First-principles data

rev-vdW-DF2 with HSE06 band edges predicts that interstitial As in HfSiO4 in I41/amd (with the pure elements as reservoirs) (remark: a lower state may be missing; not checked against measurements) has a formation energy with the Fermi level at midgap of 7.91 eV and a q minimizing the formation energy E_f(q) at E_F = E_g/2 above the VBM of 1 e. rev-vdW-DF2 with HSE06 band edges gives the Co_Al defect in cubic ordered AlSb0.125As0.875 in F-43m (ordered alloy, 16e, first shell of 3 As and 1 Sb at 2.49 Å on average, atoms exchanged with elemental reservoirs) (remark: not checked against measurements) a formation energy with the Fermi level at midgap of 2.06 eV and a q minimizing the formation energy E_f(q) at E_F = E_g/2 above the VBM of 0.00 e. HSE06 predicts that the Ru_Sb defect in monoclinic BiSbTe3 in P2/m (ordered alloy, elemental reference states for all atomic chemical potentials) (remark: an unsure finite-size correction; a hybrid suits this metal reservoir poorly; not checked against measurements) has a formation energy with the Fermi level at midgap of 0.13 eV, a q minimizing the formation energy E_f(q) at E_F = E_g/2 above the VBM of -1 e, a defect formation energy of the 0 charge state for E_F at the valence band edge of 0.38 eV and a defect formation energy of the -1 charge state for E_F at the valence band edge of 0.45 eV. r2SCAN+rVV10 with HSE06 band edges gives the Ge_Se defect in tetragonal ordered Mg0.5Zn0.5Se in P-4m2 (ordered alloy, elemental reference states for all atomic chemical potentials) (remark: not checked against measurements) a formation energy with the Fermi level at midgap of 4.28 eV and a q minimizing the formation energy E_f(q) at E_F = E_g/2 above the VBM of 0.00 e. r2SCAN with HSE06 band edges gives B on O's site in Aurivillius-phase SrBi2Ta2O9 in Cmc21 (on the 8b site with 1 Ta neighbours at a mean 1.89 Å, with the pure elements as reservoirs) (remark: an unsure finite-size correction; a lower state may be missing; not checked against measurements) a formation energy with the Fermi level at midgap of -2.24 eV and a q minimizing the formation energy E_f(q) at E_F = E_g/2 above the VBM of 5 e. rev-vdW-DF2 with HSE06 band edges predicts that the Mn_Mg defect in cubic ordered Mg0.125Zn0.875Se in F-43m (ordered alloy, elemental reference states for all atomic chemical potentials) (remark: not checked against measurements) has a formation energy with the Fermi level at midgap of 1.63 eV and a q minimizing the formation energy E_f(q) at E_F = E_g/2 above the VBM of 0.00 e. r2SCAN+rVV10 with HSE06 band edges gives the N_Te defect in rhombohedral Bi2Te3 (6c lattice site, coordination shell of 3 bismuth and 2 tellurium atoms, mean distance 3.36 Å, atoms exchanged with pure elemental reservoirs) (remark: not checked against measurements) a formation energy with the Fermi level at midgap of 2.66 eV and a q minimizing the formation energy E_f(q) at E_F = E_g/2 above the VBM of -1 e. r2SCAN+rVV10 with HSE06 band edges predicts that the In_Al defect in cubic ordered AlSb0.75As0.25 in P-43m (ordered alloy, elemental reference states for all atomic chemical potentials) (remark: not checked against measurements) has a formation energy with the Fermi level at midgap of 0.23 eV and a q minimizing the formation energy E_f(q) at E_F = E_g/2 above the VBM of 0.00 e. HSE06 gives the P_Mg defect in cubic ordered Mg0.75Cd0.25Te in P-43m (ordered alloy, elemental reference states for all atomic chemical potentials) (remark: not checked against measurements) a formation energy with the Fermi level at midgap of 4.20 eV, a q minimizing the formation energy E_f(q) at E_F = E_g/2 above the VBM of 1 e, a defect formation energy of the +2 charge state for E_F at the valence band edge of 2.51 eV, a defect formation energy of the +1 charge state for E_F at the valence band edge of 2.82 eV, a defect formation energy of the 0 charge state for E_F at the valence band edge of 4.37 eV and a defect formation energy of the -1 charge state for E_F at the valence band edge of 6.30 eV. HSE06 gives interstitial Mg in rhombohedral BaTiO3 in R3m (with the pure elements as reservoirs) (remark: a lower state may be missing; not checked against measurements) a formation energy with the Fermi level at midgap of 0.18 eV, a q minimizing the formation energy E_f(q) at E_F = E_g/2 above the VBM of 2 e and a defect formation energy of the +2 charge state for E_F at the valence band edge of -3.98 eV. HSE06 gives the Sc_Zr defect in ordered Hf0.5Zr0.5O2 in P-1 (ordered alloy, elemental reference states for all atomic chemical potentials) (remark: a hybrid suits this metal reservoir poorly; not checked against measurements) a formation energy with the Fermi level at midgap of 0.82 eV, a q minimizing the formation energy E_f(q) at E_F = E_g/2 above the VBM of -1 e, a defect formation energy of the +2 charge state for E_F at the valence band edge of 1.20 eV, a defect formation energy of the +1 charge state for E_F at the valence band edge of 1.59 eV and a defect formation energy of the -1 charge state for E_F at the valence band edge of 3.55 eV. rev-vdW-DF2 with HSE06 band edges gives interstitial Li in rhombohedral LaAlO3 in R-3c (with the pure elements as reservoirs) (remark: a lower state may be missing; not checked against measurements) a formation energy with the Fermi level at midgap of 1.45 eV and a q minimizing the formation energy E_f(q) at E_F = E_g/2 above the VBM of 1 e.